Crystal	Functional	Remark	Reaction energy (each species adsorbed separately) [eV]
O-transfer step from adsorbed CH2CH(CH2)O to the Mo(111) surface, CH2CH(CH2)O* → CH2CHCH2* + O*	RPBE//rev-vdW-DF2	not checked against measurements	-1.07